Cd₆TeS₃Se₂ (No. 8) | PBE+D3(BJ) | excess enthalpy over a mechanical mixture of Cm Cd₃S₂Se and Cm Cd₃Te₂Se: 9.367 meV per atom